First-principles data

[HSE06] rhombohedral trinickel diselenide, (0001) surface, 19.0 Å thick: N(E) within ~0.2 eV of EF = 0.390 states/eV per atom
[r2SCAN] Mg3Ir2ZnSi2 in P3m1: N(E) within ~0.4 eV of EF = 0.245 states/eV per atom